Calculated properties

Pt3Ir2Co (space group Cmmm) by DFT-r2SCAN -> density of states within about 0.4 eV of the Fermi level 1.160 states/eV per atom, spin polarisation near the Fermi level -8.43 %, largest spin moment on one atom 2.236 μB
RhSbS3, Ir_Rh in a sheet, substituted fraction x = 1/8 by DFT-r2SCAN -> calculated widest gap near the Fermi level 0.450 eV, calculated gap between filled and empty levels 0.450 eV
intermetallic V6RhCu (space group #200), Pt_Rh, substituted fraction x = 1/4 by r²SCAN+rVV10 -> substitution energy -0.52 eV
Ni2InGa2 (space group P-3m1), (10-10) surface, 11.0 Å film by DFT-HSE06 -> work function 4.73 eV
BaAuSbSe3 (space group #11), (010)-oriented surface, 4.1-Å-thick slab by HISS+SOC (remark: doubtful: this k-mesh is coarse for a metal) -> ionization potential 5.36 eV
intermetallic LaRhSn2 (space group #63), (001)-oriented surface, 6.9-Å-thick slab by HSE12 -> work function 4.06 eV
Cs2SnCl4Br2 (space group #139), (100)-oriented surface, 3.8-Å-thick slab by DFT-r2SCAN -> calculated smallest direct gap 3.106 eV
intermetallic Ti3RhCo4Ir4 (space group #10) by DFT-PBEsol -> formation energy -0.53 eV/atom